diamond cubic Si (Fd-3m), Cr(Si), -1 charge state, S = 3/2, near-C3v symmetry by r2SCAN on HSE06 geometries => total net spin on chromium atoms 3.28 electrons, total net spin on silicon atoms -0.28 electrons